With r2SCAN+rVV10, we obtain for K2NiF4-type Rb2MgF4 (space group I4/mmm) a shear modulus of 23 GPa and an E-modulus of 60 GPa.

Calculations on Y16InRu15O48 (space group P-1, #2) with r2SCAN meta-GGA yield a shear modulus of 76 GPa and an E-modulus of 202 GPa.

With DFT-LDA, we obtain for tetragonal W5Si3 a shear modulus of 134 GPa and an E-modulus of 349 GPa.

Calculations on Ba2CoF6 (space group Cmce, #64) with r2SCAN meta-GGA yield a shear modulus of 30 GPa and an E-modulus of 78 GPa.